DFT results

When an Ti atom occupying an Ni site in amorphous Ni55W45 (mean over sites) is calculated with DFT-r2SCAN (remark: this method missed its lab check; a learned potential made the glass; only 1 site gave a value; sites were chosen for an easy hop of the host's atom), the activation energy of the vacancy hop relative to Ni's own (barrier difference less binding) is -0.77 eV.

When Na on Ni's site in amorphous Ni50Zr50 (mean over sites) is calculated with RPBE on r²SCAN geometries (remark: the same calculation in r2SCAN missed its lab check; a learned potential made the glass; only 1 site gave a value; sites were chosen for an easy hop of the host's atom), the activation energy of the vacancy hop relative to Ni's own (barrier difference less binding) is -0.61 eV.

When Ga on Ni's site in amorphous Ni55W45 (mean over sites) is calculated with RPBE on r²SCAN geometries (remark: the same calculation in r2SCAN missed its lab check; a learned potential made the glass; some hops end in hardly any well; only 2 sites gave a value; sites were chosen for an easy hop of the host's atom), the activation energy of the vacancy hop relative to Ni's own (barrier difference less binding) is -0.23 eV.

We ran PBEsol on r²SCAN geometries on an Nb atom occupying an Ni site in amorphous Ni55W45 (mean over sites) (remark: the same calculation in r2SCAN missed its lab check; a learned potential made the glass; only 1 site gave a value; sites were chosen for an easy hop of the host's atom) and found that its activation energy of the vacancy hop relative to Ni's own (barrier difference less binding) is -0.90 eV.

We ran PBEsol on r²SCAN geometries on an Zr atom occupying an Ni site in amorphous Ni50Zr50 (mean over sites) (remark: the same calculation in r2SCAN missed its lab check; a learned potential made the glass; only 1 site gave a value; sites were chosen for an easy hop of the host's atom) and found that its activation energy of the vacancy hop relative to Ni's own (barrier difference less binding) is -0.47 eV.